Computed values

Formula  Symmetry  System  Method  Remark  Average electron effective mass [m_e]
rhombohedral Ag$_{2}$TeCl$_{6}$  R3  R3-ordered, unlike-pair fraction 33%  r²SCAN+D3(BJ)  doubtful  2.67
2H-aluminum nitride  -  under +3.38% shear between [11$\bar{2}$0] and [1$\bar{1}$00]  DFT (r2SCAN)  -  0.31
triclinic IBr$_{3}$  P$\bar{1}$  -  r²SCAN+D3(BJ)  doubtful  0.39
cubic Cd$_{4}$STe$_{3}$  P$\bar{4}$3m  with the lattice vectors of Hg$_{4}$STe$_{3}$  r²SCAN+D3(BJ)  -  0.10